Computed values

SrNdCuS3 (Pnma, orthorhombic) / r2SCAN / formation energy -1.92 eV per atom
Ce2GeAt2 (P-3m1, trigonal) / r2SCAN+rVV10 / formation energy -1.22 eV per atom
Cs3CeCu2Cl9 (P-3m1, trigonal) / r2SCAN+rVV10 / formation energy -1.95 eV per atom
LuBr3 (C2/m) / r2SCAN+rVV10 / formation energy -2.06 eV per atom